According to isotropic Eliashberg theory in r2SCAN, monoclinic Y2Ta3Ge4 (space group P2_1/c, #14) has a superconducting temperature by isotropic Eliashberg theory of 0.0 K. At the isotropic Eliashberg theory in PBEsol level, rhombohedral TbYSe2 (space group R-3m, #166) shows a superconducting temperature by isotropic Eliashberg theory of 3.2 K. According to isotropic Eliashberg theory in r2SCAN, tetragonal YZr2N3 (space group P4/nmm, #129) (spin-orbit: if heavy) has a superconducting temperature by isotropic Eliashberg theory of 11.8 K. According to isotropic Eliashberg theory in r2SCAN, tetragonal Y2Mg2Ru (space group I4/mmm, #139) has a superconducting temperature by isotropic Eliashberg theory of 0.0 K.